We ran a learned potential, on a structure that the potential relaxed and DFT didn't on TcFeAl$_2$ (space group #129) and found that its volume of the MLFF-optimized structure without DFT optimization is 12.91 Å3/atom, its formation energy from a machine-learning potential on its own relaxed structure without DFT relaxation is -0.316 eV/atom and its MLP-predicted formation energy with respect to competing phases for a structure relaxed by the MLP only, without DFT is 44 meV/atom.
We ran a learned potential, on a structure that the potential relaxed and DFT didn't on BaCu$_3$S$_3$ (space group #176) and found that its volume of the MLFF-optimized structure without DFT optimization is 18.47 Å3/atom, its formation energy from a machine-learning potential on its own relaxed structure without DFT relaxation is -0.825 eV/atom and its MLP-predicted formation energy with respect to competing phases for a structure relaxed by the MLP only, without DFT is 95 meV/atom.